First-principles data

According to r2SCAN, K4In3RuO8 (R-3m) has a splitting between the top valence band and the next same-spin band of 0.02 eV.
At the r²SCAN+U level, NiIn2GeO6 (R3) shows a splitting between the top valence band and the next same-spin band of 0.00 eV.
According to r2SCAN, trigonal LiVSeS (P-3m1) has a splitting between the top valence band and the next same-spin band of 0.00 eV.
According to r2SCAN, tetragonal La2Cu2O5 (P42/m) has a splitting between the top valence band and the next same-spin band of 0.18 eV.
At the r²SCAN+U level, Ca3Mn2Ge3O12 (I41/a) shows a splitting between the top valence band and the next same-spin band of 0.00 eV.
According to r²SCAN+rVV10, tetragonal K2ReI2Cl4 (I4/mmm) has a splitting between the top valence band and the next same-spin band of 0.11 eV.
According to r²SCAN+U, monoclinic sodium manganese silicate (Na2MnSiO4) (Pc) has a splitting between the top valence band and the next same-spin band of 0.00 eV.
According to r2SCAN, monoclinic Na2Cu2USe4 (C2/m) has a splitting between the top valence band and the next same-spin band of 0.34 eV.
According to r²SCAN+U, monoclinic NiV3O8 (C2) has a splitting between the top valence band and the next same-spin band of 1.69 eV.
According to r²SCAN+rVV10, orthorhombic LaMnInTe3 (Pnma) has a splitting between the top valence band and the next same-spin band of 0.00 eV.
According to r²SCAN+rVV10, orthorhombic CsAcMnSe3 (Cmcm) has a splitting between the top valence band and the next same-spin band of 0.00 eV.
At the r2SCAN level, monoclinic Li3IrO4 (C2/m) shows a splitting between the top valence band and the next same-spin band of 0.03 eV.
According to r2SCAN, orthorhombic CeYPdSe3 (Cmcm) has a splitting between the top valence band and the next same-spin band of 0.13 eV.
At the r²SCAN+rVV10 level, hexagonal GdErH2Br4 (P-6m2) shows a splitting between the top valence band and the next same-spin band of 0.28 eV.
According to r2SCAN, triclinic Cu3(SeO3)2Cl2 (P-1) has a splitting between the top valence band and the next same-spin band of 0.06 eV.
According to r²SCAN+rVV10, monoclinic Cs2NpO2S2 (C2/m) has a splitting between the top valence band and the next same-spin band of 0.03 eV.
At the r²SCAN+U level, hexagonal Mn4SiO7 (P63) shows a splitting between the top valence band and the next same-spin band of 0.00 eV.
According to r²SCAN+rVV10, monoclinic Au3(AsF6)2F6 (P21/c) has a splitting between the top valence band and the next same-spin band of 0.55 eV.
According to r²SCAN+U, hexagonal RbFe(HPO3)2 (P63mc) has a splitting between the top valence band and the next same-spin band of 0.00 eV.
At the r²SCAN+rVV10 level, hexagonal TlPuS2 (P63/mmc) shows a splitting between the top valence band and the next same-spin band of 0.51 eV.
According to r²SCAN+U, monoclinic K2CoCl2F4 (C2/m) has a splitting between the top valence band and the next same-spin band of 0.00 eV.
According to r2SCAN, triclinic BaIrO5 (P-1) has a splitting between the top valence band and the next same-spin band of 0.00 eV.
At the r²SCAN+U level, monoclinic iron(II) pyrophosphate (Fe2P2O7) (C2/m) shows a splitting between the top valence band and the next same-spin band of 0.00 eV.
According to r2SCAN, hexagonal Am(OH)3 (P63/m) has a splitting between the top valence band and the next same-spin band of 0.00 eV.